First-principles data

TaPb2LaO6 (space group C2/m, monoclinic), -3% (001) biaxial strain
functional: DFT-PBEsol
longest distance from O to its first shell of neighbours: 2.005 Å
strain normal to the (001) plane: 4.091 %

LaRhGe3 (space group I4mm), +1.2% biaxial strain in the (110) plane
functional: DFT-PBEsol
volume: 19.7 Å³/atom

Sn2TaBa3O9 (space group P4/mmm, tetragonal)
functional: MACE-MPA-0 (machine-learned potential)
remark: without LO-TO splitting
highest zone-center phonon frequency: 580 cm-1

Pb2SnCd2S5 (space group R3m)
functional: DFT (LDA)
hole mass (harmonic mean over directions): 0.432 m_e